Simulation summary

## shorted capacitor of wurtzite AlN (0001) on Pt(111) and under Ti-ended TiN(111), 8 cation planes thick, fcc Pt and rock-salt TiN strained to fit the film, abrupt single-domain model, polarized toward the top interface, at the interface that the polarization points away from
r2SCAN+rVV10 results
remark: not checked against measurements; an electrode reconstructed
interlayer spacing between the last cation layer of the film and the first electrode layer: 2.63 angstrom
vertical buckling in the electrode's terminating layer at the interface: 0.33 angstrom
QTAIM charge per unit area on the closer half of the electrode: 1.22 e/nm²
mean QTAIM charge of the outermost N atoms in the film: -1.96 e
largest outward offset of the film's N from its terminal cation layer: 0.52 angstrom

## CoAl(110)/w-ZnO(0001)/CoAl(110) heterostructure under short-circuit boundary conditions, 8 cation planes thick, CsCl-type CoAl strained to fit the film, single domain, at the interface that the polarization points away from
r2SCAN+rVV10 results
remark: not checked against measurements; an interface reacted
interlayer spacing between the last cation layer of the film and the first electrode layer: 2.37 angstrom
vertical buckling in the electrode's terminating layer at the interface: 0.50 angstrom
QTAIM charge per unit area on the closer half of the electrode: 8.06 e/nm²
mean QTAIM charge of the outermost O atoms in the film: -1.39 e
largest outward offset of the film's O from its terminal cation layer: 1.20 angstrom

## short-circuited ZrB2(0001)/HfO2(001)/ZrB2(0001) capacitor with a polar Pca2_1 film and Zr-terminated electrodes, 8 cation planes thick, AlB2-type ZrB2 strained to fit the film, abrupt single-domain model, polarization counted from cubic fluorite, at the interface that the polarization points toward
r2SCAN+rVV10 results
remark: not checked against measurements; the film reconstructed here
interlayer spacing between the last cation layer of the film and the first electrode layer: 2.83 angstrom
vertical buckling in the electrode's terminating layer at the interface: 0.17 angstrom
QTAIM charge per unit area on the closer half of the electrode: 5.83 e/nm²
mean QTAIM charge of the outermost O atoms in the film: -1.38 e
largest outward offset of the film's O from its terminal cation layer: 1.55 angstrom

## short-circuited TiN(111)/Hf0.5Zr0.5O2(001)/TiN(111) capacitor with a polar Pca2_1 film and N-terminated electrodes, 10 cation planes thick, ordered alloy, rock-salt TiN strained to fit the film, abrupt single-domain model, polarization counted from cubic fluorite, at the interface that the polarization points away from
r2SCAN+rVV10 results
remark: not checked against measurements; an electrode reconstructed
interlayer spacing between the last cation layer of the film and the first electrode layer: 3.65 angstrom
vertical buckling in the electrode's terminating layer at the interface: 0.26 angstrom
QTAIM charge per unit area on the closer half of the electrode: 2.60 e/nm²
mean QTAIM charge of the outermost O atoms in the film: -1.28 e
largest outward offset of the film's O from its terminal cation layer: 1.36 angstrom

## hexagonal wurtzite Al0.67Sc0.33N(0001) slab between the Ti-terminated (111) surfaces of two TiN electrodes shorted together, 8 cation planes thick, ordered alloy with zigzag chains of the rarer cation, rock-salt TiN strained to fit the film, single domain, with 1/3 F added for each outermost cation at its top interface, polarized toward the top interface, at the interface that the polarization points toward
r2SCAN+rVV10 results
remark: not checked against measurements; the electrode is strained by up to 5.6%
interlayer spacing between the last cation layer of the film and the first electrode layer: 2.99 angstrom
vertical buckling in the electrode's terminating layer at the interface: 0.15 angstrom
QTAIM charge per unit area on the closer half of the electrode: 0.95 e/nm²
mean QTAIM charge of the outermost F atoms in the film: -0.91 e
mean QTAIM charge of the outermost N atoms in the film: -2.24 e
largest outward offset of the film's F from its terminal cation layer: 1.58 angstrom

## short-circuited Fe(001)/PbTiO3(001)/Fe(001) capacitor with a tetragonal P4mm film, 17 cation planes thick, ending in TiO2, bcc Fe strained to fit the film, abrupt single-domain model, at the interface that the polarization points away from
r2SCAN+rVV10 results
remark: not checked against measurements
interlayer spacing between the last cation layer of the film and the first electrode layer: 2.29 angstrom
vertical buckling in the electrode's terminating layer at the interface: 0.00 angstrom
QTAIM charge per unit area on the closer half of the electrode: 3.58 e/nm²
mean magnetic moment in the electrode's first plane: 3.10 μB
mean QTAIM charge of the outermost O atoms in the film: -1.23 e
largest outward offset of the film's O from its terminal cation layer: 0.36 angstrom

## ferroelectric Pca2_1 ZrO2(111) film sandwiched between Co(0001) electrodes under short-circuit conditions, 6 cation planes thick, hcp Co strained to fit the film, abrupt single-domain model, polarization counted from cubic fluorite, at the interface that the polarization points toward
r2SCAN+rVV10 results
remark: not checked against measurements; an electrode reconstructed
interlayer spacing between the last cation layer of the film and the first electrode layer: 2.64 angstrom
vertical buckling in the electrode's terminating layer at the interface: 0.29 angstrom
QTAIM charge per unit area on the closer half of the electrode: -0.15 e/nm²
mean magnetic moment in the electrode's first plane: 1.79 μB
mean QTAIM charge of the outermost O atoms in the film: -1.31 e
largest outward offset of the film's O from its terminal cation layer: 1.02 angstrom

## a shorted capacitor of polar (Pca21) Hf0.5Zr0.5O2 (001) between Si-ended CoSi2(001) electrodes, 8 cation planes thick, ordered alloy, fluorite-type CoSi2 strained to fit the film, abrupt single-domain model, polarization counted from cubic fluorite, with 1/2 O removed and 1/2 N added for each outermost cation at its top interface, polarized toward the top interface, at the interface that the polarization points toward
r2SCAN+rVV10 results
remark: not checked against measurements; the electrode is strained by up to 5.1%
interlayer spacing between the last cation layer of the film and the first electrode layer: 2.36 angstrom
vertical buckling in the electrode's terminating layer at the interface: 0.06 angstrom
QTAIM charge per unit area on the closer half of the electrode: 2.65 e/nm²
mean QTAIM charge of the outermost N atoms in the film: -1.84 e
mean QTAIM charge of the outermost O atoms in the film: -1.50 e
largest outward offset of the film's N from its terminal cation layer: 0.62 angstrom

## ferroelectric Pca2_1 Hf0.5Zr0.5O2(001) film sandwiched between W(110) electrodes under short-circuit conditions, 8 cation planes thick, ordered alloy, bcc W strained to fit the film, abrupt single-domain model, polarization counted from cubic fluorite, with Mo in place of the metal of the electrode's first plane at its top interface, polarized away from the top interface, at the interface that the polarization points toward
r2SCAN+rVV10 results
remark: not checked against measurements
interlayer spacing between the last cation layer of the film and the first electrode layer: 2.55 angstrom
vertical buckling in the electrode's terminating layer at the interface: 0.33 angstrom
QTAIM charge per unit area on the closer half of the electrode: -0.08 e/nm²
mean QTAIM charge of the outermost O atoms in the film: -1.26 e
largest outward offset of the film's O from its terminal cation layer: 0.90 angstrom

## short-circuited IrO2(100)/Hf0.5Zr0.5O2(001)/IrO2(100) capacitor with a polar Pca2_1 film and O-terminated electrodes, 8 cation planes thick, ordered alloy, rutile IrO2 strained to fit the film, abrupt single-domain model, polarization counted from cubic fluorite, with 1/2 N added for each outermost cation at its top interface, polarized away from the top interface, at the interface that the polarization points toward
r2SCAN+rVV10 results
remark: not checked against measurements; an electrode reconstructed; the film reconstructed here
interlayer spacing between the last cation layer of the film and the first electrode layer: 1.52 angstrom
vertical buckling in the electrode's terminating layer at the interface: 0.51 angstrom
QTAIM charge per unit area on the closer half of the electrode: -2.28 e/nm²
mean QTAIM charge of the outermost O atoms in the film: -1.14 e
largest outward offset of the film's O from its terminal cation layer: 1.24 angstrom

## a shorted capacitor of polar (Pca21) Hf0.5Zr0.5O2 (001) between Mo(110) electrodes, 8 cation planes thick, ordered alloy, bcc Mo strained to fit the film, abrupt single-domain model, polarization counted from cubic fluorite, with Sr in place of all the outermost cations and 1 O removed for each outermost cation at its top interface, polarized away from the top interface, at the interface that the polarization points away from
r2SCAN+rVV10 results
remark: not checked against measurements; the film reconstructed here
interlayer spacing between the last cation layer of the film and the first electrode layer: 3.23 angstrom
vertical buckling in the electrode's terminating layer at the interface: 0.17 angstrom
QTAIM charge per unit area on the closer half of the electrode: 1.07 e/nm²

## wurtzite Al0.86Sc0.14N(0001) film sandwiched between two Ni(111) electrodes under short-circuit boundary conditions, 8 cation planes thick, ordered alloy with zigzag chains of the rarer cation, fcc Ni strained to fit the film, abrupt single-domain model, at the interface that the polarization points toward
r2SCAN+rVV10 results
remark: not checked against measurements
interlayer spacing between the last cation layer of the film and the first electrode layer: 2.31 angstrom
vertical buckling in the electrode's terminating layer at the interface: 0.30 angstrom
QTAIM charge per unit area on the closer half of the electrode: -5.37 e/nm²
mean magnetic moment in the electrode's first plane: 0.54 μB
mean QTAIM charge of the outermost N atoms in the film: -2.29 e
largest outward offset of the film's N from its terminal cation layer: -0.55 angstrom

## a shorted capacitor of wurtzite Al0.67Sc0.33N (0001) between Pt(111) electrodes, 8 cation planes thick, ordered alloy with zigzag chains of the rarer cation, fcc Pt strained to fit the film, abrupt single-domain model, with Hf in place of all the outermost cations at its top interface, polarized away from the top interface, at the interface that the polarization points toward
r2SCAN+rVV10 results
remark: not checked against measurements
interlayer spacing between the last cation layer of the film and the first electrode layer: 2.39 angstrom
vertical buckling in the electrode's terminating layer at the interface: 0.17 angstrom
QTAIM charge per unit area on the closer half of the electrode: -5.07 e/nm²
mean QTAIM charge of the outermost N atoms in the film: -2.17 e
largest outward offset of the film's N from its terminal cation layer: -0.39 angstrom

## ferroelectric Pca2_1 Hf0.5Zr0.5O2(111) film sandwiched between Ru(0001) electrodes under short-circuit conditions, 6 cation planes thick, ordered alloy, hcp Ru strained to fit the film, abrupt single-domain model, polarization counted from cubic fluorite, with Zr in place of all the outermost cations at its top interface, polarized away from the top interface, at the interface that the polarization points away from
r2SCAN+rVV10 results
remark: not checked against measurements
interlayer spacing between the last cation layer of the film and the first electrode layer: 2.90 angstrom
vertical buckling in the electrode's terminating layer at the interface: 0.15 angstrom
QTAIM charge per unit area on the closer half of the electrode: 1.40 e/nm²
mean QTAIM charge of the outermost O atoms in the film: -1.25 e
largest outward offset of the film's O from its terminal cation layer: 0.99 angstrom

## ferroelectric Pca2_1 HfO2(001) film sandwiched between W(110) electrodes under short-circuit conditions, 8 cation planes thick, bcc W strained to fit the film, abrupt single-domain model, polarization counted from cubic fluorite, with 1/2 O added for each outermost cation at its top interface, polarized toward the top interface, at the interface that the polarization points away from
r2SCAN+rVV10 results
remark: not checked against measurements
interlayer spacing between the last cation layer of the film and the first electrode layer: 2.79 angstrom
vertical buckling in the electrode's terminating layer at the interface: 0.24 angstrom
QTAIM charge per unit area on the closer half of the electrode: 3.22 e/nm²
mean QTAIM charge of the outermost O atoms in the film: -1.26 e
largest outward offset of the film's O from its terminal cation layer: 1.48 angstrom

## hexagonal wurtzite Al0.86B0.14N(0001) slab between the Si-terminated (111) surfaces of two NiSi2 electrodes shorted together, 8 cation planes thick, ordered alloy with zigzag chains of the rarer cation, fluorite-type NiSi2 strained to fit the film, abrupt single-domain model, at the interface that the polarization points toward
r2SCAN+rVV10 results
remark: not checked against measurements; the electrode is strained by up to 5.8%; an electrode reconstructed
interlayer spacing between the last cation layer of the film and the first electrode layer: 2.31 angstrom
vertical buckling in the electrode's terminating layer at the interface: 0.10 angstrom
QTAIM charge per unit area on the closer half of the electrode: -5.08 e/nm²
mean QTAIM charge of the outermost N atoms in the film: -2.37 e
largest outward offset of the film's N from its terminal cation layer: -0.48 angstrom

## ferroelectric Pca2_1 Hf0.5Zr0.5O2(111) film sandwiched between Re(0001) electrodes under short-circuit conditions, 6 cation planes thick, ordered alloy, hcp Re strained to fit the film, abrupt single-domain model, polarization counted from cubic fluorite, at the interface that the polarization points away from
r2SCAN+rVV10 results
remark: not checked against measurements
interlayer spacing between the last cation layer of the film and the first electrode layer: 2.96 angstrom
vertical buckling in the electrode's terminating layer at the interface: 0.22 angstrom
QTAIM charge per unit area on the closer half of the electrode: 1.58 e/nm²
mean QTAIM charge of the outermost O atoms in the film: -1.26 e
largest outward offset of the film's O from its terminal cation layer: 0.96 angstrom

## short-circuit capacitor model of (001) ZrO2 in the monoclinic P21/c structure, contacted on both sides by RuO2(100) with O termination, 8 cation planes thick, clamped to the polar phase's lattice, twofold axis a along the polar phase's long axis, rutile RuO2 strained to fit the film, abrupt single-domain model, at the wider of its two interfaces
r2SCAN+rVV10 results
remark: not checked against measurements; an electrode reconstructed; the film reconstructed here
interlayer spacing between the last cation layer of the film and the first electrode layer: 1.82 angstrom
vertical buckling in the electrode's terminating layer at the interface: 0.61 angstrom
QTAIM charge per unit area on the closer half of the electrode: -1.29 e/nm²
mean QTAIM charge of the outermost O atoms in the film: -1.16 e
largest outward offset of the film's O from its terminal cation layer: 1.25 angstrom

## wurtzite Al0.67Sc0.33N(0001) film sandwiched between two W(110) electrodes under short-circuit boundary conditions, 8 cation planes thick, ordered alloy with zigzag chains of the rarer cation, bcc W strained to fit the film, abrupt single-domain model, with 1/3 N added for each outermost cation at its top interface, polarized toward the top interface, at the interface that the polarization points away from
r2SCAN+rVV10 results
remark: not checked against measurements
interlayer spacing between the last cation layer of the film and the first electrode layer: 2.57 angstrom
vertical buckling in the electrode's terminating layer at the interface: 0.25 angstrom
QTAIM charge per unit area on the closer half of the electrode: 3.35 e/nm²
mean QTAIM charge of the outermost N atoms in the film: -2.01 e
largest outward offset of the film's N from its terminal cation layer: 0.91 angstrom

## a shorted capacitor of tetragonal (P4mm) KNbO3 (001) between SrO-ended SrMoO3(001) electrodes, 17 cation planes thick, ending in NbO2, cubic perovskite SrMoO3 strained to fit the film, started as one domain, polarity named as it started, at the interface that the polarization points away from
r2SCAN+rVV10 results
remark: not checked against measurements; the film split into two opposed domains, so its polarization and field are only means
interlayer spacing between the last cation layer of the film and the first electrode layer: 2.06 angstrom
vertical buckling in the electrode's terminating layer at the interface: 0.03 angstrom
QTAIM charge per unit area on the closer half of the electrode: 1.29 e/nm²
mean QTAIM charge of the outermost O atoms in the film: -1.30 e
largest outward offset of the film's O from its terminal cation layer: 0.20 angstrom

## hexagonal wurtzite ZnO(0001) slab between the V-terminated (111) surfaces of two VN electrodes shorted together, 8 cation planes thick, rock-salt VN strained to fit the film, single domain, at the interface that the polarization points toward
r2SCAN+rVV10 results
remark: not checked against measurements; an electrode reconstructed; an interface reacted; the film reconstructed here
interlayer spacing between the last cation layer of the film and the first electrode layer: 2.90 angstrom
vertical buckling in the electrode's terminating layer at the interface: 0.08 angstrom
QTAIM charge per unit area on the closer half of the electrode: 10.38 e/nm²
mean QTAIM charge of the outermost O atoms in the film: -1.17 e
largest outward offset of the film's O from its terminal cation layer: 1.74 angstrom